a-Al2O3 with an OH site density of 7.2 sites/nm², reaction O-H* + MoOF4 → O-MoOF3* + HF at a full inhibitor layer of (dimethylamino)trimethylsilane (bound by SiMe3(NMe2) + H* → SiC3H9* + C2H7N; 2.7 per nm²), 1.11 nm² cell by r2SCAN+rVV10 (remark: one patch of a glass that a learned potential made; the slab has a lower form) -> Bader charge of the reacting O atom at the transition state -1.29 e, Bader charge of the reacting H atom at the transition state 0.67 e, Bader charge of the reacting Mo atom at the transition state 2.98 e, Bader charge of the reacting F atom at the transition state -0.76 e
amorphous SiO2 with 4.1 OH per nm², reaction C2H5O* → C2H4 + OH* at a full inhibitor layer of ethanol (bound by EtOH + OH* → C2H5O* + H2O; 3.4 per nm²), 1.45 nm² cell by r2SCAN+rVV10 (remark: one patch of a glass that a learned potential made; the slab has a lower form) -> Bader charge of the reacting O atom at the transition state -1.46 e, Bader charge of the reacting H atom at the transition state 0.39 e
a-HfO2 with an OH site density of 6.7 sites/nm², reaction O-H* + Ru(EtCp)2 → O-Ru(EtCp)* + EtCpH (Ru(EtCp)2 = bis(ethylcyclopentadienyl)ruthenium) at a full inhibitor layer of trimethoxy(propyl)silane (bound by Si(nPr)(OMe)3 + H* → SiC5H13O2* + CH4O; 2.5 per nm²), less one molecule per cell,, 1.19 nm² cell by r2SCAN+rVV10 (remark: a surface atom is drawn up, over an unknown barrier; an unconfirmed saddle; one patch of a glass that a learned potential made) -> Bader charge of the reacting O atom at the transition state -1.19 e, Bader charge of the reacting H atom at the transition state 0.35 e, Bader charge of the reacting Ru atom at the transition state 0.85 e, Bader charge of the reacting C atom at the transition state -0.17 e